Computed values

## zincblende CdSe (space group #216), -1.5% biaxial strain parallel to (111)
PBE+D4 results
strain energy: 3.220 meV/atom
half-trace of the in-plane stress tensor (compression negative): -1.225 GPa

## GeSi₂O₆ (space group #21), -1.5% biaxial strain parallel to (001)
PBE results
mean atomic volume: 14.7 A^3/atom

## HfCo₆Ge₄Si₂ (space group #187)
TPSS results
DOS near EF (about ±0.4 eV): 0.610 states/eV per atom

## TiBiFe₂O₆ (space group #146)
rSCAN results
DOS near EF (about ±0.2 eV): 0.701 states/eV per atom
highest spin magnetic moment among all atomic sites: 3.780 μB

## Ga4SeS3, sheet, +0.8% uniaxial strain in its plane, at right angles to a shortest lattice vector
r2SCAN+D3(BJ) results
remark: doubtful
valence band maximum below the vacuum level: 6.41 eV

## Sb₂S₃ (space group #166), -0.5% biaxial strain parallel to (0001)
r2SCAN+D3(BJ) results
remark: doubtful: it includes the strain energy of another functional's geometry
strain energy: 0.367 meV/atom

## MnCoNi (space group #156)
r2SCAN results
DOS near EF (about ±0.2 eV): 0.902 states/eV per atom
average Fermi velocity: 3.129 10⁵ m/s
spin polarization around the Fermi energy: -70.55 %
highest spin magnetic moment among all atomic sites: 3.519 μB

## Ti3TaAl8 (space group Imm2), +2% biaxial strain in the (010) plane
PBE results
DOS near EF (about ±0.4 eV): 0.486 states/eV per atom